With r²SCAN+rVV10, we obtain for a single NbOI2-type layer of NbOClBr placed with Cl at the top and Br at the bottom (lowest form kept from a search in a 1×1 cell, on the polar form's lattice, space group P2) (remark: not checked against measurements; only roughly relaxed, and may have returned to the polar or another known form) a total energy minus that of the polar form of 8 meV per 8-atom cell, a magnitude of the potential step across it of 0.44 V and a vertical distance between the topmost and bottommost atoms of 4.06 angstrom.
With PBEsol ΔSCF on r²SCAN geometries, we obtain for an added O atom (bonded to 1 Ti at 1.75 Å and 2 Zr at 2.30 to 2.38 Å; 2.5 Å into the monoclinic ZrO2(010) from the electrode's outer plane) at interstitial O (2.5 Å into the monoclinic ZrO2(010) from the electrode's outer plane) in a stack of TiN(001)/m-ZrO2(010)/TiN(001) stack with 5.5 extra O atoms per nm² (remark: atoms' shifts narrowly missed their lab check; one small model of the interface; includes a wider rearrangement of the stack; atoms move off their sites; the shift's zero is unsure by a few tenths of an eV) a ΔBE(O 1s) vs. the defect-free m-ZrO2(010) mean at 3–5.5 Å from the metal of -0.76 eV, an initial-state contribution to the O 1s core-level shift relative to the average line 3 to 5.5 Å from the metal in defect-free monoclinic ZrO2(010) of -0.16 eV and a screening part of the O 1s XPS chemical shift, measured from the mean line position 3–5.5 Å away from the metal in (010)-oriented monoclinic ZrO2 with the defect absent of -0.60 eV.
With rev-vdW-DF2, we obtain for the overall reaction TiI4(g) + 4 SiH3Cl(g) = TiSi2(s) + 2 SiCl2(g) + 6 H2(g) + 2 I2(g) (remark: this method missed its lab check, putting depositions too far uphill) an E_elec(products) − E_elec(reactants) of 5.07 eV, a ΔG_rxn (200 °C, each gas at 1 bar) of 2.06 eV, a ΔG_rxn (300 °C, each gas at 1 bar) of 1.50 eV and a ΔG_rxn (400 °C, each gas at 1 bar) of 0.94 eV.
With r2SCAN, we obtain for indium at the nickel position (In_Ni) in Ni2Al3 (space group P-3m1, #164) (rich limits set by the pure elements or spontaneous vacancies, ignoring other compounds) (remark: not checked against measurements) a solution energy of In under Ni-rich conditions, relative to bulk In of 2.86 eV and a solution energy of In under Al-rich conditions, relative to bulk In of 1.26 eV.
Calculations on a C atom (in a molecule with no bond to the surface; bonded to 2 H, N and C; one of 8 alike) of intact adsorbed Hf(NEt2)4 on low-cristobalite SiO2 (101) facet terminated by single silanols at 4.9/nm² (coverage 0.61 per nm²) with PBEsol ΔSCF on r²SCAN+rVV10 geometries (remark: not checked against measurements; at best metastable, as a reacted form is lower) yield a core-level C 1s binding-energy shift (relative to C bonded to 2 H, N and C in gaseous Hf(NEt2)4, a mean over 8 such atoms) of 0.31 eV.
With r²SCAN+rVV10//rev-vdW-DF2, we obtain for SiH3Cl adsorbed on Si-terminated tetragonal MoSi2(112) precovered with 8.1 Cl per nm² (1.24 nm² cell) (remark: the same calculation in rev-vdW-DF2 missed its lab check on clean surfaces; the surface itself rearranges; the layer has a lower arrangement that the search missed; may include a further rebuilding of the surface) an adsorbate binding energy (negative = attractive) of -0.35 eV and a change in E_ads with respect to the pristine surface (positive = less strongly bound) of 0.00 eV.
With HSE06 ΔSCF on r²SCAN+rVV10 geometries, we obtain for a Si atom (in H2ISi; bonded to 2 H and I, and to O of the surface) of reacted SiH2I2 (split into H2ISi (on Cu and O) and I (on Cu)) on bare (111) face of Cu2O (coverage 0.81 per nm²) (remark: not checked against measurements; another termination may be more stable; the surface is metastable, as it has a lower form; includes a rearrangement of the slab; other products may be lower; less sure, as electrons probably drifted into a level that the hole pulls down) a Si 2p3/2 XPS chemical shift vs. Si bonded to 2 H and 2 I in SiH2I2 vapor of -0.86 eV.
With r2SCAN, we obtain for a Zn atom (bonded to 4 O; 3.91 Å from the defect) (the higher in coupling of 2 such) at an O vacancy (charge +2; the missing O was bonded to 1 Ga and 3 Zn; nearest metals Ga at 2.1 Å, Zn at 2.3 Å, Zn at 2.4 Å, Zn at 2.5 Å and Zn at 3.2 Å) in amorphous ternary oxide containing gallium and zinc in a mole ratio of 1 to 2 (remark: such values missed their lab check; a learned potential made the glass) a ⁶⁷Zn quadrupole coupling constant (C_Q) of 26.7 MHz and a η (EFG) of 0.45.
With HSE06, we obtain for the yttrium–yttrium complex (Y_Zr–Y_Zr) in monoclinic ZrO2 (in its lowest form at each charge) (remark: not checked against measurements) a relaxation volume in charge state 0 of 12.0 Å3, a slope of the defect formation energy versus biaxial strain in the (001) plane (tensile positive) for charge state 0 of -267 meV/% and a dE_f/dε (uniaxial stress ∥ [100], tensile ε > 0, q = 0) of -118 meV/%.
Calculations on the post-reaction complex of the ligand exchange RhCl3 + GeH4 → RhHCl2 + GeH3Cl in the gas phase (singlet) with ωB97X-D3(BJ) (remark: a ground state's spin is unsure) yield an entropy difference ΔS vs. free reactants (298 K, 1 bar) of -145.9 J/(mol K).
Calculations on wurtzite-type ZnO with sodium substituted on 25% and boron on 25% of the cation sites (stress-free, one quasi-random Zn24Na12B12O48 cell) with r²SCAN+rVV10 yield an effective coordination number around O of 1.8 and an average bond distance of O to its bonded neighbors of 1.554 angstrom.
Calculations on a single manganese adatom on rhodium (111) subjected to 3% in-plane biaxial compression with PBEsol (remark: not checked against measurements) yield a lowest hopping diffusion barrier of 0.111 eV.
Calculations on an ordered monolayer of the thiol C6H6S (R-SH → RS* + ½ H2, R = phenyl) on clean (100) facet of ZrN (3.18 molecules per nm², 1 per cell) with rev-vdW-DF2 (remark: this kind of calculation missed its lab check) yield an adlayer thickness from the outermost atom of the uncoated surface to that of the adsorbates, disregarding hydrogen of 4.6 angstrom.
With r²SCAN with HSE06 band edges, we obtain for lead at the zinc position (Pb_Zn) in MgZnO2 (space group Pmc2_1, #26) (an ordered alloy, in the growth that favours it most, with chemical potentials relative to the elements of 0 eV for Pb and -0.79 eV for Zn) (remark: the host itself is unstable; the chemical potentials are unsure; an unsure finite-size correction; not checked against measurements) an E_form at the VBM (q = +2) of -1.91 eV.
With r²SCAN+rVV10//rev-vdW-DF2, we obtain for the surface reaction Al(Me-amd)(CH3)* ⟶ Al(CH3)* + Me-amd* on an Al-terminated NiAl(100) slab (Me-amd: N,N'-dimethylacetamidinate) (remark: the same calculation in rev-vdW-DF2 missed its lab check) a forward barrier E_a,fwd, referenced to the adsorbed reactant of 0.78 eV.
With PBEsol on HSE06 geometries, we obtain for Mn on Ga's site next to interstitial N in wurtzite GaN (space group P63mc) (charge +1, spin 2, about Cs symmetry, nucleus: Ga with 4 N at 1.90 to 2.01 Å, 3.44 Å from the atom with the most spin, mean of 2 alike) (remark: a state with opposed spins is lower; not HSE06's ground state) a C_Q(⁶⁹Ga) of 49.0 MHz and a N↑ − N↓ in the atom's Voronoi cell of 0.031 electrons.
Calculations on Sr on Hf's site next to a vacancy of O in HfO2 (space group Pca21) (charge +1, spin 1/2, on the O site with 3 Hf at a mean 2.10 Å, about C1 symmetry, nucleus: O with 3 Hf at 2.07 to 2.81 Å, 1 O at 2.19 Å and 1 Sr at 2.67 Å, with the most spin) with HSE06 (remark: this charge is never the stable one; the electron may be partly the host's own) yield an isotropic ¹⁷O HFCC of -52.6 MHz, a ¹⁷O dipolar hyperfine coupling T (A∥ = a_iso + 2T) of -81.9 MHz, an electric quadrupole interaction constant eQV_zz/h of O-17 of -8.84 MHz, a quadrupole asymmetry parameter of 0.30, a N↑ − N↓ in the atom's Voronoi cell of 0.516 electrons and a s-orbital spin population in the atom's PAW sphere of 0.010 electrons.
With r2SCAN, we obtain for the hydrogen–vacancy complex (H_i–V_C) in 4H-SiC (space group P6_3mc, #186) (on the hexagonal site of C, net spin 1 μB at charge +2 and 0 μB at charge +1, in a metastable form at charge +1) (remark: one charge is never the lowest (negative U); such energies were too low in their lab check) a vertical emission energy for radiative capture of an electron by the defect in charge state +2 of 1.52 eV and a vertical optical ionization energy, hole to the valence band, initial charge state +2 of 1.08 eV.
With TASK, we obtain for a near-interfacial N-vacancy defect in a stack of hexagonal BN on single-layer WSe2 (1.9 Å into the h-BN from interface 1, at a site bonded to 3 B) (remark: one site in one model; shallow levels aren't counted; includes a wider rearrangement of the stack) an energetically favoured defect charge q throughout the energy gap of single-layer WSe2 of 1 e.
Calculations on CH2C* → CHC* + H* on η2-CuAl(001) (Al/Cu-terminated, axis convention b < c < a) with optB88-vdW//rev-vdW-DF2 (remark: not checked against measurements) yield a reaction energy relative to isolated adsorbed species, without coadsorbate interactions of 0.50 eV.
With optB88-vdW on rev-vdW-DF2 geometries, we obtain for an ordered monolayer of the amine C10H6F17N (R-NH2 → RNH2*, R = 1H,1H,2H,2H-perfluorodecyl) on clean wurtzite ZnO(10-10) (2.98 molecules per nm², 1 per cell) (remark: not checked against measurements) an energy of reaction per attached molecule starting from the unfunctionalised substrate and the gas (negative if downhill) of -2.71 eV.
With r2SCAN, we obtain for an added yttrium atom in amorphous silicon oxycarbide with 9% C and no H (charge 0, mean over cells' lowest sites) (remark: not checked against measurements; the glass is a bond-switching model) a heat of solution relative to bulk Y of -0.62 eV and a solution energy relative to a free Y atom of -4.73 eV.
With r2SCAN, we obtain for an O atom (of a hydroxyl; neighbours Ga at 1.92 Å (which has 4 O), Zn at 1.98 Å (4 O); H at 0.980 Å; 0.98 Å from the defect) at interstitial H (charge -1; as a hydroxyl; nearest metals Zn at 2.4 Å, Ga at 2.4 Å, Ga at 2.6 Å, Ga at 2.8 Å and Zn at 3.1 Å) in amorphous In-Ga-Zn-O (In:Ga:Zn = 1:3:6) (remark: such values missed their lab check; a learned potential made the glass; metals trap two of the electrons, and in HSE06 such forms are almost never as stable as charge +1) a ¹⁷O NMR quadrupolar coupling parameter C_Q of -5.31 MHz and a η (EFG) of 0.86.
With PBEsol, we obtain for an individual Pt adatom at the Ti(0001) B-step with triangular microfacets (remark: the same calculation in r2SCAN+rVV10 missed its lab check on metal adatoms) an E_ads(step foot) relative to the gas-phase atom (negative = exothermic) of -8.200 eV.
With a collision-limit estimate on CCSD(T)//PBE0-D3(BJ), we obtain for the gas-phase reaction [ZnH(OMe)]2 → 2 ZnH(OMe) (remark: not checked against measurements) a log10 of an upper bound on the high-pressure rate constant in s⁻¹ at 200 °C of -2.2, a log10 of an upper bound on the high-pressure rate constant in s⁻¹ at 300 °C of 1.4 and a log10 of an upper bound on the high-pressure rate constant in s⁻¹ at 400 °C of 3.9.
With r2SCAN, we obtain for O-vacancy defect near the interface of an amorphous HfO2 film on amorphous Al2O3 (5.5 Å into the amorphous HfO2 from interface 1, at a site bonded to 3 Hf) (remark: one site in one model; a metastable level in HSE06; not converged with the cell's size; the same calculation in HSE06 missed its lab check) a +1/0 trap level above the valence band edge of amorphous HfO2 of 3.35 eV.
With r²SCAN+rVV10, we obtain for a polar o-phase (Pca21) Hf0.5Zr0.5O2 (111) layer between two grounded Pt (111) contacts (6 cation planes thick, ordered alloy, fcc Pt strained to fit the film, abrupt single-domain model, polarization counted from cubic fluorite, with Y in place of all the outermost cations and 1/2 O removed for each outermost cation at its top interface, polarized toward the top interface, at the interface that the polarization points away from) (remark: not checked against measurements; an electrode reconstructed) a d_int (last cation plane of the film to first plane of the electrode) of 3.03 angstrom, a vertical buckling in the electrode's terminating layer at the interface of 0.15 angstrom, an areal charge density σ of the nearer electrode half from Bader analysis of 0.51 e/nm², an average Bader charge of the film's outermost O atoms of -1.21 e and a maximum vertical offset Δz of the film's O from its outermost cations (positive toward the electrode) of 1.09 angstrom.
Calculations on an antiparallel bilayer of H-WTe2 on GaS in AbbA BaB stacking (sites lettered from the bottom, anions in capitals, strained to a common lattice) with rev-vdW-DF2 (remark: not checked against measurements; sensitive to the choice of valence shells) yield a distance from the top atomic plane of the lower layer to the bottom atomic plane of the upper layer of 3.312 angstrom.
With r2SCAN, we obtain for tantalum interstitial at the 90° Shockley partial in Si (space group Fd-3m, #227) (Burgers vector 1/6⟨112⟩, line along ⟨110⟩, glide plane (111), core structure: glide set, with the single-period reconstruction, one defect per 15.4 Å of line) (remark: this method missed its lab check; the clean core has a lower form, which was corrected for) a binding energy to the dislocation (positive = attractive) at a Fermi level 0.08 eV above the VBM of 0.88 eV and a binding energy to the dislocation (positive = attractive) at a Fermi level 0.59 eV above the VBM of 0.88 eV.
Calculations on a Br atom (bonded to Ti, and to Al of the surface; Br-Ti 2.77 Å, Br-surface Al 2.39 Å; one of 2 alike) of intact adsorbed TiBr4 on bare, unpassivated (0001) surface of the α polymorph of Al2O3 (coverage 0.73 per nm²) with PBEsol ΔSCF on r²SCAN+rVV10 geometries (remark: its lab check passed, but had no case like this; partly dissociated, with a bond stretched by over 18%) yield a Br 3d5/2 BE (vs. E_vac of the adsorbate-free surface, one-point calibration to experiment) of 74.38 eV.
Calculations on missing Al atom near the interface of an Al2O3 film on Al0.25Ga0.75N(0001) (0.8 Å into the Al0.25Ga0.75N from interface 1, the Ga face, (0001), of Al0.25Ga0.75N against Al2O3, at a site bonded to 3 N + 1 O, Fermi level at the VBM of Al0.25Ga0.75N, against fcc Al) with HSE06 (remark: one site in one model; a hybrid's energy for a metal is a doubtful reference; not checked against measurements) yield a formation energy, charge state -1 of 10.67 eV, a formation energy, charge state -2 of 12.53 eV and a formation energy, charge state -3 of 14.91 eV.
With LAK on r²SCAN geometries, we obtain for an In atom (bonded to 5 O; 3.06 Å from the defect) at interstitial H (charge -1; as H on metal; nearest metals In at 1.7 Å, In at 2.0 Å, In at 3.1 Å, In at 3.5 Å and Ga at 3.7 Å) in amorphous In-Ga-Zn-O (In:Ga:Zn = 10:1:1) (remark: such values missed their lab check, which had only other elements; a learned potential made the glass; usually not the lowest form at this charge) a ¹¹⁵In quadrupolar coupling constant C_Q of 326 MHz.